Calculated properties

When Sc2ZrTiN4 [P2/m] is calculated with DFT (r2SCAN), the elastic constant (C44) is 181 GPa, the elastic constant (C55) is 183 GPa, the elastic constant (C66) is 183 GPa, the elastic constant (C15) is -7.6 GPa, the elastic constant (C25) is 6.8 GPa and the elastic constant (C35) is 1.2 GPa.
We ran DFT (r2SCAN) on tetragonal In<sub>4</sub>Pt<sub>3</sub>RhSr<sub>2</sub> [P-4m2] and found that its states at Fermi level with spin-orbit coupling is 0.41 per eV per atom.